Calculations on HfTiZnGa (I-4m2) with DFT (r2SCAN) yield a shortest Hf–Ga distance of 2.84 angstrom, a shortest Hf–Zn distance of 2.84 angstrom and a shortest Ti–Zn distance of 2.84 angstrom.
With DFT (r2SCAN), we obtain for Y2In3 (No. 43) a nearest-neighbour In–In distance of 3.00 angstrom and a shortest Y–In distance of 3.20 angstrom.
Calculations on Y3Ni4Zn7 (No. 12) with DFT (r2SCAN) yield a shortest Ni–Zn distance of 2.42 angstrom and a shortest Y–Ni distance of 2.79 angstrom.
With r²SCAN+rVV10, we obtain for KGdHgSe3 (No. 63) a shortest Hg–Se distance of 2.59 angstrom, a shortest Gd–Se distance of 2.92 angstrom and a shortest K–Se distance of 3.31 angstrom.
Calculations on TiIn (No. 51) with DFT (r2SCAN) yield a nearest-neighbour Ti–Ti distance of 2.87 angstrom and a shortest Ti–In distance of 2.95 angstrom.
Calculations on Sr3Pt7Ag2 (No. 166) with DFT (r2SCAN) yield a nearest-neighbour Pt–Pt distance of 2.74 angstrom, a shortest Pt–Ag distance of 2.77 angstrom, a shortest Sr–Pt distance of 3.15 angstrom and a shortest Sr–Ag distance of 3.18 angstrom.
Calculations on HfNiAl3 (No. 62) with DFT (r2SCAN) yield a shortest Ni–Al distance of 2.31 angstrom and a shortest Hf–Al distance of 2.88 angstrom.
With DFT (r2SCAN), we obtain for AgBi2PdO6 (No. 146) a shortest Pd–O distance of 2.00 angstrom, a shortest Ag–O distance of 2.25 angstrom and a shortest Bi–O distance of 2.31 angstrom.
With DFT (r2SCAN), we obtain for Ta4NbRu5 (No. 123) a shortest Ta–Ru distance of 2.64 angstrom and a shortest Nb–Ru distance of 2.87 angstrom.
With r²SCAN+rVV10, we obtain for C7H4Cl5FOTi (No. 14) a shortest Ti–Cl distance of 2.20 angstrom.
Calculations on SrRhGa11 (No. 12) with DFT (r2SCAN) yield a nearest-neighbour Ga–Ga distance of 2.58 angstrom, a shortest Rh–Ga distance of 2.58 angstrom and a shortest Sr–Ga distance of 3.32 angstrom.
Calculations on SrPt3Bi3 (No. 176) with r²SCAN+rVV10 yield a shortest Pt–Bi distance of 2.76 angstrom and a shortest Sr–Pt distance of 3.22 angstrom.
With r²SCAN+rVV10, we obtain for SrZn2Sb2 (No. 38) a shortest Zn–Sb distance of 2.67 angstrom and a shortest Sr–Sb distance of 3.35 angstrom.
Calculations on YSc2Ru (No. 63) with DFT (r2SCAN) yield a shortest Sc–Ru distance of 2.71 angstrom and a shortest Y–Ru distance of 2.85 angstrom.
Calculations on ScZr2In3 (No. 65) with DFT (r2SCAN) yield a shortest Sc–In distance of 3.14 angstrom and a shortest Zr–In distance of 3.14 angstrom.
Calculations on Ba3LaTa2O9 (P-3m1) with DFT (r2SCAN) yield a shortest Ta–O distance of 1.95 angstrom, a shortest La–O distance of 2.36 angstrom and a shortest Ba–O distance of 2.92 angstrom.
With DFT (r2SCAN), we obtain for CrAl8 (No. 139) a nearest-neighbour Al–Al distance of 2.74 angstrom and a shortest Cr–Al distance of 2.76 angstrom.
Calculations on VSe2 (No. 64) with r²SCAN+rVV10 yield a shortest V–Se distance of 2.49 angstrom.
With r²SCAN+U, we obtain for Ce4PuO10 (I4/mmm) a shortest Pu–O distance of 2.34 angstrom and a shortest Ce–O distance of 2.35 angstrom.
Calculations on Ag2AuIn (No. 216) with DFT (r2SCAN) yield a nearest-neighbour Ag–Ag distance of 2.88 angstrom, a shortest Ag–Au distance of 2.88 angstrom and a shortest Au–In distance of 2.88 angstrom.
Calculations on YMg2Cu9 (P63/mmc) with DFT (r2SCAN) yield a nearest-neighbour Cu–Cu distance of 2.45 angstrom, a shortest Mg–Cu distance of 2.87 angstrom and a shortest Y–Cu distance of 2.87 angstrom.
With r²SCAN+U, we obtain for CuFe2(PO4)3 (R-3c) a shortest P–O distance of 1.51 angstrom, a shortest Fe–O distance of 1.91 angstrom and a shortest Cu–O distance of 2.09 angstrom.
With DFT (r2SCAN), we obtain for RhPtGa4 (I41/amd) a shortest Rh–Ga distance of 2.52 angstrom and a shortest Pt–Ga distance of 2.58 angstrom.
Calculations on AgGe2BO6 (C2/c) with DFT (r2SCAN) yield a shortest B–O distance of 1.46 angstrom, a shortest Ge–O distance of 1.74 angstrom and a shortest Ag–O distance of 2.26 angstrom.